DFT results

oxygen vacancy with 2 incorporated fluorine atoms near the interface of amorphous HfO2 on amorphous InGaZnO4, in the amorphous InGaZnO4, 2.4 Å away from interface 1 | HSE06 hybrid DFT (remark: one site in one model; includes a wider rearrangement of the stack; a lower structure may be missing; not checked against measurements) | binding energy (positive if bound) relative to 2 separate atoms of interstitial F 5.0 Å into the amorphous InGaZnO4 (Fermi level at the VBM of amorphous InGaZnO4) 1.50 eV | binding energy (positive if bound) relative to 2 separate atoms of interstitial F 5.0 Å into the amorphous InGaZnO4 (Fermi level at mid-gap of amorphous InGaZnO4) 1.50 eV | binding energy (positive if bound) relative to 2 separate atoms of interstitial F 5.0 Å into the amorphous InGaZnO4 (Fermi level at the CBM of amorphous InGaZnO4) 1.50 eV